Simulation summary

Crystal & Case & Theory & Remark & Result \\
\hline
gaseous Zr(NH2)2 & name: diamidozirconium & G0W0@ωB97X-D3(BJ)//ωB97X-D3(BJ) & not checked against measurements; a ground state's spin is unsure; spin-contaminated & binding energy of occupied level 7 (counted from the highest, with levels of like energy grouped) 16.1 eV; binding energy of occupied level 8 (counted from the highest, with levels of like energy grouped) 25.6 eV; binding energy of occupied level 9 (counted from the highest, with levels of like energy grouped) 36.4 eV \\
gaseous Si(NCO)4 & name: tetrakis(isocyanato)silane & G0W0@ωB97X-D3(BJ)//ωB97X-D3(BJ) & - & binding energy of occupied level 7 (counted from the highest, with levels of like energy grouped) 19.6 eV \\
gaseous ZrF4(NMe3) & name: tetrafluoro(trimethylamine)zirconium & G0W0@ωB97X-D3(BJ)//ωB97X-D3(BJ) & not checked against measurements & binding energy of occupied level 7 (counted from the highest, with levels of like energy grouped) 14.8 eV; binding energy of occupied level 8 (counted from the highest, with levels of like energy grouped) 14.9 eV; binding energy of occupied level 9 (counted from the highest, with levels of like energy grouped) 15.3 eV; binding energy of occupied level 10 (counted from the highest, with levels of like energy grouped) 15.5 eV; binding energy of occupied level 11 (counted from the highest, with levels of like energy grouped) 15.6 eV; binding energy of occupied level 12 (counted from the highest, with levels of like energy grouped) 17.1 eV \\
gaseous GeCl3 & name: trichlorogermyl radical & G0W0@ωB97X-D3(BJ)//ωB97X-D3(BJ) & not checked against measurements & binding energy of occupied level 7 (counted from the highest, with levels of like energy grouped) 13.6 eV; binding energy of occupied level 8 (counted from the highest, with levels of like energy grouped) 14.2 eV; binding energy of occupied level 9 (counted from the highest, with levels of like energy grouped) 14.6 eV; binding energy of occupied level 10 (counted from the highest, with levels of like energy grouped) 17.7 eV; binding energy of occupied level 11 (counted from the highest, with levels of like energy grouped) 18.2 eV; binding energy of occupied level 12 (counted from the highest, with levels of like energy grouped) 25.4 eV \\
gaseous HfCp2Me & name: bis(cyclopentadienyl)(methyl)hafnium & G0W0@ωB97X-D3(BJ)//ωB97X-D3(BJ) & not checked against measurements & binding energy of occupied level 7 (counted from the highest, with levels of like energy grouped) 12.9 eV; binding energy of occupied level 8 (counted from the highest, with levels of like energy grouped) 13.1 eV; binding energy of occupied level 9 (counted from the highest, with levels of like energy grouped) 13.8 eV; binding energy of occupied level 10 (counted from the highest, with levels of like energy grouped) 13.8 eV; binding energy of occupied level 11 (counted from the highest, with levels of like energy grouped) 17.5 eV; binding energy of occupied level 12 (counted from the highest, with levels of like energy grouped) 18.0 eV \\
gaseous Ni(CO)3(OH2) & name: aquatricarbonylnickel & G0W0@ωB97X-D3(BJ)//ωB97X-D3(BJ) & not checked against measurements & binding energy of occupied level 7 (counted from the highest, with levels of like energy grouped) 15.7 eV; binding energy of occupied level 8 (counted from the highest, with levels of like energy grouped) 16.1 eV; binding energy of occupied level 9 (counted from the highest, with levels of like energy grouped) 18.7 eV; binding energy of occupied level 10 (counted from the highest, with levels of like energy grouped) 18.9 eV; binding energy of occupied level 11 (counted from the highest, with levels of like energy grouped) 19.9 eV; binding energy of occupied level 12 (counted from the highest, with levels of like energy grouped) 33.4 eV \\
gaseous Mo(SiMe3)F5 & name: pentafluoro(trimethylsilyl)molybdenum & G0W0@ωB97X-D3(BJ)//ωB97X-D3(BJ) & not checked against measurements & binding energy of occupied level 7 (counted from the highest, with levels of like energy grouped) 14.6 eV; binding energy of occupied level 8 (counted from the highest, with levels of like energy grouped) 14.7 eV; binding energy of occupied level 9 (counted from the highest, with levels of like energy grouped) 15.1 eV; binding energy of occupied level 10 (counted from the highest, with levels of like energy grouped) 15.4 eV; binding energy of occupied level 11 (counted from the highest, with levels of like energy grouped) 15.6 eV; binding energy of occupied level 12 (counted from the highest, with levels of like energy grouped) 16.7 eV \\
gaseous B(CH2Ph)Cl2 & name: (benzyl)dichloroborane & G0W0@ωB97X-D3(BJ)//ωB97X-D3(BJ) & - & binding energy of occupied level 7 (counted from the highest, with levels of like energy grouped) 12.9 eV; binding energy of occupied level 8 (counted from the highest, with levels of like energy grouped) 13.5 eV; binding energy of occupied level 9 (counted from the highest, with levels of like energy grouped) 14.2 eV; binding energy of occupied level 10 (counted from the highest, with levels of like energy grouped) 14.7 eV; binding energy of occupied level 11 (counted from the highest, with levels of like energy grouped) 14.7 eV; binding energy of occupied level 12 (counted from the highest, with levels of like energy grouped) 15.8 eV \\
gaseous RuCl(CO) & name: carbonylchlororuthenium & G0W0@ωB97X-D3(BJ)//ωB97X-D3(BJ) & not checked against measurements; a ground state's spin is unsure & binding energy of occupied level 7 (counted from the highest, with levels of like energy grouped) 11.9 eV; binding energy of occupied level 8 (counted from the highest, with levels of like energy grouped) 12.3 eV; binding energy of occupied level 9 (counted from the highest, with levels of like energy grouped) 16.6 eV; binding energy of occupied level 10 (counted from the highest, with levels of like energy grouped) 16.7 eV; binding energy of occupied level 11 (counted from the highest, with levels of like energy grouped) 19.7 eV; binding energy of occupied level 12 (counted from the highest, with levels of like energy grouped) 23.3 eV \\
gaseous FeO2 & name: iron dioxide & G0W0@ωB97X-D3(BJ)//ωB97X-D3(BJ) & not checked against measurements; a ground state's spin is unsure & binding energy of occupied level 7 (counted from the highest, with levels of like energy grouped) 12.5 eV; binding energy of occupied level 8 (counted from the highest, with levels of like energy grouped) 12.6 eV; binding energy of occupied level 9 (counted from the highest, with levels of like energy grouped) 13.7 eV; binding energy of occupied level 10 (counted from the highest, with levels of like energy grouped) 13.8 eV; binding energy of occupied level 11 (counted from the highest, with levels of like energy grouped) 15.1 eV; binding energy of occupied level 12 (counted from the highest, with levels of like energy grouped) 15.2 eV \\
gaseous Mn(EtCp)(OH) & name: (ethylcyclopentadienyl)(hydroxo)manganese & G0W0@ωB97X-D3(BJ)//ωB97X-D3(BJ) & not checked against measurements & binding energy of occupied level 7 (counted from the highest, with levels of like energy grouped) 10.4 eV; binding energy of occupied level 8 (counted from the highest, with levels of like energy grouped) 10.8 eV; binding energy of occupied level 9 (counted from the highest, with levels of like energy grouped) 11.1 eV; binding energy of occupied level 10 (counted from the highest, with levels of like energy grouped) 11.8 eV; binding energy of occupied level 11 (counted from the highest, with levels of like energy grouped) 11.9 eV; binding energy of occupied level 12 (counted from the highest, with levels of like energy grouped) 12.2 eV \\
gaseous WO2Br & name: bromodioxotungsten & G0W0@ωB97X-D3(BJ)//ωB97X-D3(BJ) & not checked against measurements & binding energy of occupied level 7 (counted from the highest, with levels of like energy grouped) 13.3 eV; binding energy of occupied level 8 (counted from the highest, with levels of like energy grouped) 13.9 eV; binding energy of occupied level 9 (counted from the highest, with levels of like energy grouped) 14.0 eV; binding energy of occupied level 10 (counted from the highest, with levels of like energy grouped) 14.2 eV; binding energy of occupied level 11 (counted from the highest, with levels of like energy grouped) 14.5 eV; binding energy of occupied level 12 (counted from the highest, with levels of like energy grouped) 14.8 eV \\